DFT results

Q: What does r²SCAN+rVV10 give for CsAgTeS3 (space group No. 198)?
A: The density is 3.92 g/cc, the energy relative to the most stable decomposition products is 43 meV/atom and the cohesive energy E_c is 3.10 eV atom⁻¹.

Task: estimate the optB86b-vdW result for La2C (space group No. 166).
Answer: density 5.97 g/cc, energy relative to the most stable decomposition products -9 meV/atom and Fermi-level density of states 0.65 per eV per atom